DFT results

Crystal	Space group	Theory	Result
trigonal Rb2HfCl6 (rubidium hafnium chloride)	P-3m1, #164	r2SCAN+rVV10	highest vibration at Γ, without the longitudinal shift 339 cm⁻¹; strongest Raman line between 120 and 400 cm⁻¹ 165 cm⁻¹; scattering efficiency of the strongest Raman line between 120 and 400 cm⁻¹ 113.2 10⁻⁹ per cm and steradian; scattering efficiency of all the Raman lines between 120 and 400 cm⁻¹, longitudinal ones aside 327.4 10⁻⁹ per cm and steradian; share of the strongest Raman line between 120 and 400 cm⁻¹ in the area of all above 50 cm⁻¹, longitudinal ones aside 31 %
rhombohedral BaHf(BO3)2	R-3, #148	DFT-r2SCAN	highest vibration at Γ, without the longitudinal shift 1264 cm⁻¹; strongest Raman line between 700 and 1400 cm⁻¹ 1264 cm⁻¹; scattering efficiency of the strongest Raman line between 700 and 1400 cm⁻¹ 37.0 10⁻⁹ per cm and steradian; scattering efficiency of all the Raman lines between 700 and 1400 cm⁻¹, longitudinal ones aside 38.6 10⁻⁹ per cm and steradian; share of the strongest Raman line between 700 and 1400 cm⁻¹ in the spectrum's area 22 %